DFT results

compound & symmetry & system & theory & calculated VBM–CBM gap [eV] \\
\hline
Ge$_2$N$_2$O & Cmc2$_1$, No. 36 & - & GW (G0W0 from PBE) & 4.41 \\
NiPt$_2$CoSi$_4$ & Pm, No. 6 & - & DFT (PBE) & 0.00 \\
antifluorite lithium telluride & - & (111) surface, 7.4-Å-thick slab & PBE+D3(BJ)+SOC & 2.75 \\
BaAgO2 & - & (001) film, about 9 Å thick (on the ordered crystal's own axes), with Rb for the outermost Ba & HSEsol & 0.00 \\